DFT results

Ti₄MgCa₃O₁₂ (space group Pm)
functional: BEEF-vdW
formation energy: -3.1 eV/atom

Co₂Mg₂Ge (space group P4/mbm)
functional: SevenNet-0 (machine-learned potential)
formation energy: -0.1 eV/atom

CuLaMgAsP (space group Cm)
functional: PET-MAD-S 1.6 (machine-learned potential)
formation energy: -1.0 eV/atom

PtS2 (space group Fd-3m)
functional: MACE-MPA-0+D3(BJ) (machine-learned potential)
formation energy: -0.4 eV/atom
experiment: PtS2 (P-3m1): formation enthalpy -0.376 eV/atom (298 K)

Rh₃IrBa₄Sb₄F₄ (space group I4̄2m)
functional: DFT (LDA)
remark: doubtful: it includes the strain energy of another functional's geometry
formation energy: -2.0 eV/atom

La4PdPSe2 (space group P2/m)
functional: PET-OMAD-S (machine-learned potential)
formation energy: -1.5 eV/atom

Sn₃Ga₂InAg₂ (space group C222)
functional: r2SCAN+SOC
formation energy: 0.2 eV/atom

Pt₂YSrP₂ (space group P3̄m1)
functional: DFT-r2SCAN
formation energy: -1.4 eV/atom

FePdCo₃ (space group Cmcm)
functional: BEEF-vdW
remark: doubtful: it includes the strain energy of another functional's geometry
formation energy: 0.1 eV/atom

Pt₂TiScCa (space group I4̄m2)
functional: DFT-r2SCAN
formation energy: -1.0 eV/atom

RhKSe₂ (space group R3m)
functional: BEEF-vdW
formation energy: -0.7 eV/atom

Al₂Ga₅In₃P₆As₄ (space group C2)
functional: optB88-vdW
remark: doubtful: it includes the strain energy of another functional's geometry
formation energy: -0.4 eV/atom

Nb₄Te₃SeS₄ (space group Pm)
functional: SCAN+rVV10
remark: doubtful: it includes the strain energy of another functional's geometry
formation energy: -0.9 eV/atom

Sn₂Au₂Sr₃ (space group C2/m)
functional: r2SCAN+D3(BJ)-ATM
formation energy: -0.8 eV/atom

VTa₂O₆ (space group C2/m)
functional: DFT-HSE06
formation energy: -2.8 eV/atom

KAlSeS (space group C2)
functional: DFT-PBEsol
formation energy: -1.2 eV/atom

AuAg₇Hf₂ (space group Amm2)
functional: SOGGA
formation energy: 0.0 eV/atom

W₂NbS₃Te₃ (space group Cm)
functional: r2SCAN+rVV10
formation energy: -0.6 eV/atom

NbTaGd₂O₈ (space group P2)
functional: DFT-r2SCAN
formation energy: -3.5 eV/atom

Al₂S₃ (space group I4₁md)
functional: SevenNet-0 (machine-learned potential)
formation energy: -1.1 eV/atom
experiment: Al2S3 (P61): formation enthalpy -724 kJ/mol, or -1.501 eV/atom (single crystal, 298 K)

VAg₃Se₄ (space group P4̄3m)
functional: DFT-HSE06
formation energy: -0.4 eV/atom

Cu2In2S3Te (space group C2)
functional: PET-MAD-S 1.6 (machine-learned potential)
formation energy: -0.6 eV/atom

Cs2MgI4 (space group I4/mmm)
functional: vdW-DF2
formation energy: -1.7 eV/atom

PbSi2Ge2O9 (space group Ama2)
functional: DFT-PBEsol
formation energy: -2.1 eV/atom